DFT results

Within HSE06, AlGaBP3 (P3m1, trigonal) is found to have a calculated bandgap energy of 1.70 eV.